According to GGA-PBEsol, NiYLa₂ [P4mm] has a bulk modulus of 39 GPa.

At the MACE-MPA-0 (machine-learned potential) level, Li4IrO4 [I4/m] (remark: not the ground state; doubtful: it relaxed to a cell whose proportions differ from the given one's by over 8%) shows a bulk modulus of 52 GPa.

At the GGA-PBEsol level, TiV3In2 [Amm2] shows a bulk modulus of 137 GPa.

At the GGA-PBEsol level, Nb4InC2Bi [P-6m2] shows a bulk modulus of 166 GPa.

At the Stillinger-Weber (force field) level, Cd3Hg2Se2Te3 [Cm] shows a bulk modulus of 46 GPa.

At the LDA level, BiMg₂Li₂As [P4̄m2] shows a bulk modulus of 43 GPa.

At the MACE-MPA-0 (machine-learned potential) level, Ti₂HfSe [Cmcm] shows a bulk modulus of 149 GPa.

According to GGA-PBEsol, BaMo2F8 [Immm] (remark: not the ground state) has a bulk modulus of 51 GPa.

According to r²SCAN, BiGa₂Mg₄SbN₈ [Pm] has a bulk modulus of 135 GPa.

At the SevenNet-0 (machine-learned potential) level, MgBeGe₂N₄ [Ama2] shows a bulk modulus of 163 GPa.

At the MACE-MPA-0 (machine-learned potential) level, V₂NbTa₃N₃ [P1] shows a bulk modulus of 263 GPa.

According to PET-OMat-S (machine-learned potential), NiNbHfGe₂ [C2/m] has a bulk modulus of 163 GPa.

At the EAM (force field) level, Al₅WTi₆ [Cmmm] (remark: doubtful: it relaxed to a cell whose proportions differ from the given one's by over 8%) shows a bulk modulus of 66 GPa.

According to EAM (force field), Mo₃TaW₅ [Imm2] has a bulk modulus of 279 GPa.

At the PET-OMAD-S (machine-learned potential) level, Y6AsP4Bi [C2/m] shows a bulk modulus of 82 GPa.

At the r²SCAN level, AlZnLa [C2/m] shows a bulk modulus of 56 GPa.

According to PET-OMAD-S (machine-learned potential), CsAlTe2 [C2/c] has a bulk modulus of 11 GPa.

At the rVV10 level, Zr₃S₂Se₄ [C2/m] shows a bulk modulus of 36 GPa.

According to r²SCAN, Li₄RbK₃Te₄ [I4mm] has a bulk modulus of 20 GPa.

According to MACE-MPA-0 (machine-learned potential), Ag₃Cu₂NiIr [Cm] has a bulk modulus of 124 GPa.

At the SevenNet-0 (machine-learned potential) level, GaAuS₂ [R3̄m] shows a bulk modulus of 58 GPa.

Measurements on Fe3Al (Fm-3m) find a bulk modulus of 136 GPa (298 K, isothermal). At the r²SCAN level, L12 triiron aluminide shows a bulk modulus of 170 GPa.

According to PBEsol+D3, Ca₆Si₂SO [C2/m] has a bulk modulus of 53 GPa.

According to GGA-PBEsol, Ga₂Pt₂SrBa [P3̄m1] has a bulk modulus of 66 GPa.